Calculated properties

LAK on r²SCAN geometries predicts that an O atom (bonded to 2 In, 1 Ga and 1 Zn at 1.85 to 2.40 Å) in InGaZnO4 quenched into the amorphous state at 270 K ps⁻¹ (melt-quench model no. 8, without defects) (remark: such values missed their lab check; a learned potential made the glass; the sign means little, as η is near 1) has a quadrupole coupling C_Q of ¹⁷O of -3.49 MHz.